Crystal & System & Theory & ZPE correction to the adsorption energy of the unreacted adsorbed state [eV] & ΔZPE of reaction (separated reactants → product) [eV] \\
\hline
otherwise H-terminated Si(001)-(2×1) & reaction AsCl3(g) → AsCl2* + Cl* (dissociative adsorption) at the two atoms of one dimer (bare Si and bare Si), 2.36 nm² surface cell & r2SCAN+rVV10 & 0.01 & 0.04 \\